Task: estimate the DFT (r2SCAN) result for YMn4In4Al4 (I4/mmm).
Answer: density 6.11 g/cm³, energy above competing phases 133 meV/atom, cohesive energy 3.38 eV/atom and states at Fermi level 0.48 per eV per atom

Task: estimate the DFT (r2SCAN) result for Dy₂HfS₅ (Pnma).
Answer: density 6.84 g/cm³ and energy above competing phases 5 meV/atom

Q: What does DFT (r2SCAN) give for Sc₂AsS (I4₁/amd)?
A: The density is 4.26 g/cm³, the energy above competing phases is 0 meV/atom and the states at Fermi level is 0.38 per eV per atom.

Task: estimate the r2SCAN+D4 result for LaTe₅ (Cmcm).
Answer: density 5.61 g/cm³, energy above competing phases 162 meV/atom and states at Fermi level 0.40 per eV per atom